Q: What does RPBE give for the ThAu₃N (001) surface in No. 129?
A: The barrier to splitting gaseous H2 in RPBE is 1.06 eV, the transition-state energy for splitting H2 in RPBE is 1.06 eV and the energy of H2's fragments side by side in RPBE is 0.46 eV.

Q: What does RPBE give for the CoCuGa₃ (10-10) surface in No. 156?
A: The barrier to splitting gaseous H2 in RPBE is 0.86 eV, the transition-state energy for splitting H2 in RPBE is 0.86 eV and the energy of H2's fragments side by side in RPBE is 0.36 eV.